Simulation summary

At the r2SCAN+rVV10 level, cadmium metaniobate (Pbcn) shows a magnetic moment of 0.00 μB per atom.